{"compound": "AgGaIBr3", "space_group": "P1", "method": "r2SCAN+rVV10", "elastic constant (C24) [GPa]": -1.6, "elastic constant (C25) [GPa]": 1.1, "elastic constant (C26) [GPa]": 1.4, "elastic constant (C34) [GPa]": -0.8, "elastic constant (C35) [GPa]": 1.4, "elastic constant (C36) [GPa]": 0.5}
{"compound": "Nb2VIr9", "space_group": "P4/mmm", "method": "r²SCAN", "mean Bader basin volume (Nb) [Å³]": 10.9, "mean Bader basin volume (V) [Å³]": 8.6, "mean Bader basin volume (Ir) [Å³]": 15.9}
{"compound": "orthorhombic Rb2CoMnS4", "space_group": "Fddd", "method": "r2SCAN+rVV10", "spin polarisation of current [%]": 100}
{"compound": "rhombohedral Na2TlHoBr6", "space_group": "R3", "method": "r2SCAN+rVV10", "mean electron effective mass [electron masses]": 2.50}
{"compound": "triclinic C2H3N3OS", "space_group": "P-1", "method": "r2SCAN+rVV10", "mean electron effective mass [electron masses]": 4.80}
{"compound": "orthorhombic TiNb2Rh3", "space_group": "Cmmm", "method": "r²SCAN", "reflectance (450 nm) [%]": 56, "reflectance (550 nm) [%]": 57, "reflectance (633 nm) [%]": 58, "reflectance (650 nm) [%]": 58}
{"compound": "orthorhombic SrNi2In", "space_group": "Pmma", "method": "r²SCAN", "electrons per atom (filled shells, Ni 3d)": 8.9, "band centre from the Fermi level (filled shells, Ni 3d) [eV]": -1.59, "electrons per atom (filled shells, In 5s)": 1.5, "band centre from the Fermi level (filled shells, In 5s) [eV]": -5.69, "electrons per atom (filled shells, In 5p)": 2.6, "band centre from the Fermi level (filled shells, In 5p) [eV]": -2.20}
{"compound": "tetragonal Zr6In2ON", "space_group": "I4/mmm", "method": "r²SCAN", "electrons per atom (filled shells, Zr 4d)": 2.9, "band centre from the Fermi level (filled shells, Zr 4d) [eV]": -2.14, "electrons per atom (filled shells, In 5s)": 1.1, "band centre from the Fermi level (filled shells, In 5s) [eV]": -6.57, "electrons per atom (filled shells, In 5p)": 2.4, "band centre from the Fermi level (filled shells, In 5p) [eV]": -2.61}
{"compound": "monoclinic ZrTi2Pd4As4", "space_group": "Pm", "method": "r²SCAN", "states at the Fermi level [per eV per atom]": 0.17}
{"compound": "hexagonal Ra3Ir(CN)3", "space_group": "P63/m", "method": "r²SCAN", "mean Bader basin volume (Ra) [Å³]": 32.1, "mean Bader basin volume (Ir) [Å³]": 31.8, "mean Bader basin volume (C) [Å³]": 10.6, "mean Bader basin volume (N) [Å³]": 20.9}
{"compound": "monoclinic MnFeCl6", "space_group": "C2/m", "method": "HSE06", "sizes of the largest moments within atomic spheres (Fe) [μB]": 4.04, "sizes of the largest moments within atomic spheres (Mn) [μB]": 3.74, "sizes of the largest moments within atomic spheres (Cl) [μB]": 0.12}
{"compound": "tetragonal Zr2Ag3", "space_group": "P4/nmm", "method": "r²SCAN", "absorption of a small sphere in water (400 to 700 nm) [μm²/μm³]": 17, "absorption of a small sphere in water (700 to 1350 nm) [μm²/μm³]": 4.5}